(1 0 0)-oriented tetragonal NiCoSi4 surface (P4/nmm), 3.8 Å thick layer by DFT-LDA (remark: doubtful: it includes the strain energy of another functional's geometry) → surface energy 1.9 J/m²
(10-10)-oriented hexagonal MoVN2 surface (P6_3/mmc), 9.7 Å thick layer by GGA-PBE → surface energy 2.5 J/m²
(1 1 0)-oriented tetragonal SiO2 surface (I-4), 6.3 Å thick layer by r2SCAN meta-GGA (remark: doubtful: it includes the strain energy of another functional's geometry) → surface energy 1.8 J/m² [measured: SiO2 (phase not stated): mean surface energy = 0.287 J/m²]
alpha-AlF3 (R-3c), (10-10) surface, 5.7 Å film by GGA-PBE (remark: doubtful: it includes the strain energy of another functional's geometry) → surface energy 0.8 J/m²
(0 1 0)-oriented monoclinic ordered LiCl0.75Br0.25 surface (C2/m), 7.3 Å thick layer by PET-OMat-S (machine-learned potential) → surface energy 0.2 J/m²
(1 0 0)-oriented orthorhombic In3PAsSb surface (Imm2), 10.9 Å thick layer by MACE-MPA-0+D3(BJ) (machine-learned potential) → surface energy 0.6 J/m²
(11-20)-oriented rhombohedral B2NP surface (R3m), 8.7 Å thick layer by r2SCAN meta-GGA (remark: doubtful: it includes the strain energy of another functional's geometry) → surface energy 0.5 J/m²
(10-10)-oriented hexagonal YLa surface (P6_3/mmc), 6.4 Å thick layer by PET-OMAD-S (machine-learned potential) → surface energy 0.6 J/m²